First-principles data

[r2SCAN] TaRhRuCu (No. 216): formation energy per atom = -0.3 eV per atom